zircon-type hafnium(IV) silicate, Bi_Hf, charge 0, spin 1/2, about D2d symmetry, nucleus: Bi with 8 O at 2.21 to 2.35 Å, part of the defect and with the most spin
functional: DFT-HSE06
remark: the isotropic part lacks core polarization
bismuth-209 hyperfine principal value, smallest by magnitude: 35526 MHz
²⁰⁹Bi hyperfine tensor eigenvalue middle in magnitude: 35526 MHz
²⁰⁹Bi hyperfine coupling, principal component largest in absolute value: 35550 MHz